Simulation summary

When the recoil ejection of N from the surface of structurally rearranged amorphous Si₃N₄ surface bearing NH₂ and NH groups (kick along the outward normal to the N atom, which has 3 N-Si bonds to the surface and lies 2.80 Å below the highest atom, 1.16 nm² cell at 0 K, one trajectory after a recoil of 11.79 eV) is calculated with r2SCAN molecular dynamics (remark: a learned potential made the glass), the N rise (t = 74.35 fs) is 3.52 Å.